First-principles data

[GGA-PBE] ordered Sn0.2Si0.8C in P3m1, neutral silicon monovacancy (site 3 of 4), 30-atom cell, from the pure elements (remark: doubtful: it includes the strain energy of another functional's geometry): energy of formation = 7.04 eV
[PET-OMat-S (machine-learned potential)] ordered Sn0.5Ge0.5O2 in Cmmm, neutral tin monovacancy, 24-atom cell, from the pure elements: energy of formation = 10.29 eV
[GGA-PBE] ordered AlP0.5As0.5 in R-3m, neutral phosphorus antisite on the aluminum site, 52-atom cell, from the pure elements: energy of formation = 1.06 eV
[PET-OMat-S (machine-learned potential)] RbAlSiO4 in P63, neutral Rb vacancy, 42-atom cell, from the pure elements: energy of formation = 3.63 eV
[DFT-LDA] Ta6CN2 in P312, neutral nitrogen monovacancy (site 2 of 2), 27-atom cell, from the pure elements: energy of formation = 4.48 eV
[rev-vdW-DF2] graphite (C) in P6_3/mmc, neutral fluorine at an interstitial site, 48-atom cell, from the pure elements: energy of formation = 0.49 eV
[SevenNet-0 (machine-learned potential)] tetragonal AgGaS2, neutral silver monovacancy, 32-atom cell, from the pure elements: energy of formation = 0.45 eV
[MS2] SbSeBr in Pnma, neutral antimony monovacancy, 24-atom cell, from the pure elements (remark: doubtful: it includes the strain energy of another functional's geometry): energy of formation = 2.32 eV
[optB88-vdW] NbMoN2 in P3m1, neutral molybdenum antisite on the niobium site (site 2 of 2), 32-atom cell, from the pure elements (remark: doubtful: it includes the strain energy of another functional's geometry): energy of formation = 1.12 eV
[MACE-MPA-0+D3(BJ) (machine-learned potential)] stannite-type Cu2ZnSnS4, neutral zinc antisite on the tin site, 32-atom cell, from the pure elements: energy of formation = 0.00 eV
[PW91] CsK3IBr3 in Pm-3m, neutral cesium monovacancy, 32-atom cell, from the pure elements (remark: doubtful: it includes the strain energy of another functional's geometry): energy of formation = 4.68 eV
[MACE-MPA-0 (machine-learned potential)] HfZrCN in R3m, neutral carbon monovacancy, 28-atom cell, from the pure elements: energy of formation = 1.95 eV
[MACE-MPA-0 (machine-learned potential)] ordered Mg0.4Zn0.6O in R3m, neutral zinc antisite on the magnesium site (site 2 of 2), 30-atom cell, from the pure elements: energy of formation = 2.28 eV
[MACE-MPA-0 (machine-learned potential)] L21-TiNi2Al, neutral aluminum antisite on the nickel site, 32-atom cell, from the pure elements: energy of formation = 0.96 eV
[r2SCAN meta-GGA] In7Te10 in R32, neutral indium monovacancy (site 3 of 3), 34-atom cell, In-rich (remark: doubtful: it includes the strain energy of another functional's geometry): energy of formation = 2.28 eV
[GGA-PBE] ZnS in I-4m2, neutral sulfur monovacancy, under -1.2% of biaxial strain in the (001) plane, 32-atom cell, S-rich: energy of formation = 3.60 eV